r2SCAN gives K3Nb8O21 (space group P63/mcm, hexagonal) a density of states at the Fermi level of 0.18 per eV per atom.

r2SCAN gives ScRhAuZn (space group I-4m2, tetragonal) a density of states at the Fermi level of 0.32 per eV per atom.

r2SCAN predicts that Pd7Al2Sn (space group I4/mmm, tetragonal) has a density of states at the Fermi level of 0.26 per eV per atom.

r2SCAN predicts that LaMg2Cu (space group Cmcm, orthorhombic) has a density of states at the Fermi level of 0.53 per eV per atom.

r2SCAN predicts that HfTiNbPd (space group P4mm, tetragonal) has a density of states at the Fermi level of 0.79 per eV per atom.

r2SCAN gives Ca6Mg3In (space group P21/m) a density of states at the Fermi level of 0.71 per eV per atom.

r2SCAN gives Sr3Ag3Ga8 (space group Immm) a density of states at the Fermi level of 0.32 per eV per atom.

r2SCAN predicts that La3Pd2Al7 (space group R-3m, rhombohedral) has a density of states at the Fermi level of 0.44 per eV per atom.

r2SCAN gives LaAu3Ga3 (space group Pmmn, orthorhombic) a density of states at the Fermi level of 0.30 per eV per atom.

r2SCAN gives WPt6Au (space group P4/mmm, tetragonal) a density of states at the Fermi level of 0.63 per eV per atom.

r2SCAN gives NiPt2Zn3 (space group P-3m1, trigonal) a density of states at the Fermi level of 0.38 per eV per atom.

r2SCAN gives CaZn5Al7 (space group Imm2, orthorhombic) a density of states at the Fermi level of 0.37 per eV per atom.

r2SCAN predicts that PdCu2Zn3 (space group P4/mmm, tetragonal) has a density of states at the Fermi level of 0.29 per eV per atom.

r2SCAN+rVV10 predicts that MgSn4As5 (space group P3m1, trigonal) has a density of states at the Fermi level of 0.12 per eV per atom.

r2SCAN predicts that Zr2Pt9Cu (space group P4/mmm, tetragonal) has a density of states at the Fermi level of 0.75 per eV per atom.

r2SCAN gives CaRh3C (space group Pm-3m, cubic) a density of states at the Fermi level of 0.72 per eV per atom.